DFT results

PBEsol gives arsenic substituting for zinc in ZnInGaO4 (indium gallium zinc oxide) in R3m, #160 (ordered host, defect in charge state +3) (remark: its small supercell probably lowers the symmetry) a distance between As and its 3 nearest O neighbours of 1.74 Å, a k_stretch(As–O) for the 3 nearest O atoms of 20.5 eV/Å², an As–O distance (4th nearest O atom) of 1.76 Å, a spring constant along the line from arsenic to the 4th closest oxygen atom of 16.8 eV/Å², an As–O distance (5th nearest O atom) of 2.44 Å and a spring constant along the line from arsenic to the 5th closest oxygen atom of -3.1 eV/Å².